Compound, Space group, Theory, Formation energy per atom [eV/atom]
RaMg₂H₆, P4/mmm, r²SCAN, -0.35
La₂Rh₅Si₂, P4/mmm, r²SCAN, -0.88
La₃SiN₃Se₂, R3̄, r²SCAN, -1.94
CsZnNpTe₃, Cmcm, r2SCAN+rVV10, -1.16